{"compound": "HfWO5", "space_group": "No. 107", "system": "at 9 GPa", "method": "LAK", "CBM effective mass [m_e]": 0.49}